Compound, Case, Theory, Remark, Lower-bound log10 uptake selectivity (rate on H-terminated Si over rate on SiO₂) at 150 °C, Lower-bound log10 uptake selectivity (rate on H-terminated Si over rate on SiO₂) at 250 °C, Lower-bound log10 uptake selectivity (rate on H-terminated Si over rate on SiO₂) at 350 °C, Upper bound on log₁₀[r_uptake(H-terminated Si)/r_uptake(SiO₂)] at T = 150 °C, Upper bound on log₁₀[r_uptake(H-terminated Si)/r_uptake(SiO₂)] at T = 250 °C, Upper bound on log₁₀[r_uptake(H-terminated Si)/r_uptake(SiO₂)] at T = 350 °C
dimerized Si(100) (2×1) with one Si-H bond on every dimer atom vs. a-SiO₂ with [OH] = 4.1 nm⁻², "initial uptake of tricarbonyl(1,3-cyclohexadiene)ruthenium with no inhibitor, P_prec = 10 Pa", transition-state theory on ωB97M-V//r2SCAN+rVV10 (no better than guessing on published processes), "r2SCAN+rVV10 missed its lab check on sticking probabilities; first steps on ideal surfaces, not a film's selectivity; one patch of a glass that a learned potential made; the limits are for a further step that takes 1 s or no time; the slab has a lower form; this approach missed its lab check on selectivity; uptake on SiO2 may be too low", -11.5, -9.2, -7.4, -3.8, -3.1, -2.6